At the DFT-r2SCAN level, Ni3Pt in R-3m, #166 shows an average volume per atom of 12 Å³/atom.

At the MACE-MPA-0 (machine-learned potential) level, BaLuTe2 in P4/mmm shows an average volume per atom of 36 Å³/atom.

At the SevenNet-0 (machine-learned potential) level, AuNiSb2 in P-3m1 (remark: without LO-TO splitting) shows a highest phonon wavenumber at q = 0 (without LO–TO splitting) of 168 cm-1.

According to MACE-MPA-0+D3(BJ) (machine-learned potential), GaNbO6Pb2 in I4/m, #87 has an enthalpy of formation of -2.0 eV/atom.

According to BEEF-vdW, AsAuCaSr in F-43m, #216 has a lowest ω_opt(Γ) (< 0 if imaginary) of 67.31 cm-1.

At the DFT-PBEsol level, Br6CoPt in R-3, #148 shows a lowest ω_opt(Γ) (< 0 if imaginary) of 57.51 cm-1.

According to BEEF-vdW, AgBeCuS4Si in I-4, #82 has a harmonic mean of the directional hole effective masses of 0.633 m_0, a G_VRH of 30.16 GPa, a Young's modulus (Voigt–Reuss–Hill average) of 79.41 GPa, a frequency of the highest optical mode at Γ in the computed cell of 554.5 cm-1, an E_mix (ref. BeCu2SiS4 and BeAg2SiS4, both I-42m) of 23.21 meV per atom and a Poisson's ratio (Voigt–Reuss–Hill average) of 0.316.

At the DFT-HSE06 level, BaIn2P2 in P6_3/mmc, #194 (remark: doubtful: it includes the strain energy of another functional's geometry) shows an enthalpy of formation of -0.7 eV/atom.

At the rev-vdW-DF2 level, CuIn3N2S2 in P-4m2 shows an average volume per atom of 18 Å³/atom.

According to DFT-r2SCAN, Al2Se4Sr in I422, #97 has a m_e* of 0.39 m_0.

According to mBEEF, In2LuN5Sc2 in Imm2, #44 has a calculated direct gap E_g,dir of 1.798 eV.

According to DFT-PBEsol, MgNi2Ta in P4/mmm, #123 (remark: without LO-TO splitting) has a highest phonon wavenumber at q = 0 (without LO–TO splitting) of 274 cm-1.

According to PET-OMat-S (machine-learned potential), chalcopyrite silver indium selenide in I-42d, #122 (+1.5% biaxial strain in the (110) plane, other dimensions held) has a lowest ω_opt(Γ) (< 0 if imaginary) of 30.96 cm-1.

According to DFT-HSE06, AuKPRb in P2_1/m, #11 has an average volume per atom of 30 Å³/atom.

At the HISS level, Ba2CaCdSe4 in P2/m, #10 shows a calculated band gap of 2.7 eV.

At the GFN1-xTB (tight binding) level, AlGa4In2N7 in Imm2, #44 shows an average volume per atom of 14 Å³/atom.

At the rVV10 level, ordered SnS0.5Te0.5 in Pmn2_1, #31 (on the lattice of Ge2STe) (remark: without LO-TO splitting) shows a highest phonon wavenumber at q = 0 (without LO–TO splitting) of 244 cm-1.

At the RS-DDH+SOC level, MgIn2S4 in P-42m (on the lattice of MgIn2Se4) shows a calculated direct gap E_g,dir of 2.839 eV.

At the vdW-DF3-opt1 level, CoIrSb2Te2 in P2_1, #4 shows an average volume per atom of 21 Å³/atom.

According to DFT-r2SCAN, ClF2Rb in C2/m, #12 has a θ_D from elastic constants of 141.3 K.

According to DFT-PBEsol, LuZr3 in P4/mmm, #123 has an average DOS within approximately ±0.2 eV of the Fermi level of 1.552 states/eV per atom, an average band velocity magnitude at E_F of 2.789 10⁵ m/s, an intraband plasma frequency ω_p (isotropic average) of 4.372 eV, an ab-plane unscreened plasma frequency of 4.386 eV, an ω_p ∥ c of 4.344 eV and a mean ρ_0 × λ over crystal directions of 8.684 10⁻¹⁶ Ω m².

According to DFT-PBEsol, Cs2IrO6Rb in Fm-3m, #225 has a lowest ω_opt(Γ) (< 0 if imaginary) of 25.38 cm-1.

At the DFT-PBEsol level, Al4AsGaP4 in R3m, #160 shows a harmonic mean of the directional hole effective masses of 0.329 m_0, a G_VRH of 45.48 GPa, a Young's modulus (Voigt–Reuss–Hill average) of 115.4 GPa, a c11 of 152.6 GPa and a c12 of 53.02 GPa.

At the DFT-PBEsol level, defect zinc-blende P4Si3 shows an average volume per atom of 18 Å³/atom.